Computed values

GaN, calcium–fluorine defect pair (Ca_Ga–Fᵢ), charge -1, spin 1/2, about C1 symmetry, nucleus: Ga with 4 N at 1.89 to 1.94 Å, 1.89 Å from the atom with the most spin | r2SCAN on HSE06 geometries (remark: the isotropic part lacks core polarization; in a test radical the isotropic part was over 25% off the all-electron value) | ⁶⁹Ga isotropic hyperfine coupling -121 MHz | anisotropic part (A∥ − a_iso)/2 of the ⁶⁹Ga hyperfine interaction 4.99 MHz